DFT results

SiH2F2(ads) → SiH2F(ads) + F(ads) on the Ir(111) surface by r²SCAN+rVV10//rev-vdW-DF2 (remark: the same calculation in rev-vdW-DF2 missed its lab check; it probably has a faster way to split; only an estimate, as no saddle converged; a reactant or product has no intact minimum) → energy of the transition state relative to the gas-phase reactant -0.25 eV
one Al atom on a free-standing trigonal-prismatic (1H) MoS2 monolayer with two adjacent S top-bottom pairs missing by RPBE on r²SCAN+rVV10 geometries (remark: not checked against measurements; leaving the opening costs more) → barrier to pass through the sheet from its deepest site 1.38 eV
low-density a-InGaZnO4 (ρ = 4.75 g/cm³), O atom (bonded to 2 In and 2 Zn; 3.26 Å from the defect) at interstitial H (charge +1; as a hydroxyl; nearest metals Zn at 2.5 Å, In at 2.6 Å, Zn at 2.6 Å, In at 2.8 Å and In at 3.0 Å) by HSE06 on r²SCAN geometries (remark: such values missed their lab check; a learned potential made the glass) → quadrupole coupling C_Q of ¹⁷O -1.45 MHz
one Fe atom on free-standing monolayer 1H-WSe2 with a vacancy of one W and all its six Se neighbours, where it lands by r²SCAN+rVV10 → Bader charge of Fe 0.37 e, Hirshfeld moment of Fe 3.62 μB, net spin moment 2 μB, shortest Fe-W distance 2.83 Å
fluorite-type CoSi2 (space group Fm-3m), Zn on Co's site by PBEsol (remark: not checked against measurements) → change in formation energy at a hydrostatic volume change of -1.5% 128 meV, change in formation energy at a hydrostatic volume change of +1.5% -128 meV, change in formation energy at -2% biaxial strain in the (001) plane 140 meV, change in formation energy at +2% biaxial strain in the (001) plane -138 meV, change in formation energy at -1% strain under uniaxial stress along [100] 21 meV, change in formation energy at +1% strain under uniaxial stress along [100] -20 meV
adsorbate-free α-Al2O3(0001), ordered monolayer of the thiol C12H26S (R-SH → RS* + H*, R = dodecyl, H* on a surface anion), coverage 3.41 molecules nm⁻², 2 per surface cell by optB88-vdW on rev-vdW-DF2 geometries (remark: this kind of calculation missed its lab check; such changes were mostly too negative) → change in work function on coating (the step in the vacuum level, with no band bending) 1.01 eV
transition state of the gas-phase reaction HfCpCl3 + Si(OCH3)(OSiH3)3 → Hf(OSi(OSiH3)3)Cl3 + cyclo[CH(CH3)CHCHCHCH], singlet path; second reactant: a molecular model of a methoxy group; surface modeled: silica by ωB97X-D3(BJ) (remark: another of the model's groups binds in the highest saddle, which may lie too low) → Hf-C distance (breaking bond) 2.45 Å, Hf-C Mayer bond order (breaking bond) 0.70, C-O distance (breaking bond) 1.97 Å, C-O Mayer bond order (breaking bond) 0.25, Hf-O distance (forming bond) 2.14 Å, Hf-O Mayer bond order (forming bond) 0.54
a-Si3N4 with an areal density of 4.3 per nm² for NH2 and 4.3 per nm² for NH, reaction N-[C4H8O]* + Hf(NEtMe)4 → N-Hf(NEtMe)3* + [C4H8O]NEtMe* (Hf(NEtMe)4 = tetrakis(ethylmethylamido)hafnium) at a full inhibitor layer of butanal (bound by butanal → C4H8O*; 0.9 per nm²), 1.16 nm² slab cell, gas phase at 10 Pa by transition-state theory on r²SCAN+rVV10 (remark: not checked against measurements; an unconfirmed saddle; crowded by its periodic images; its edge-sharing tetrahedra may be unusually reactive; one patch of a glass that a learned potential made; the slab has a lower form; with estimated vibrations) → log10 of the prefactor of the reaction from the adsorbed state in s⁻¹ (250 °C) 11.1, log10 of the rate constant of the reaction from the adsorbed state in s⁻¹ (250 °C) -13.8